Ca3Al2Si3O12 [Ia-3d] | r²SCAN | elastic modulus C44 105 GPa | elastic modulus C66 105 GPa [measured: C44 104.6 GPa (grossular, garnet, single crystal, 298 K, 99 mol% grossular)]
LaB6 [#221] | r²SCAN | elastic modulus C44 97.3 GPa | elastic modulus C66 97.3 GPa [measured: C44 90.1 GPa (single crystal, 300 K, sound velocity)]
MgO | r²SCAN | elastic modulus C44 159 GPa | elastic modulus C66 159 GPa [measured: C44 156.13 GPa (single crystal, 298 K)]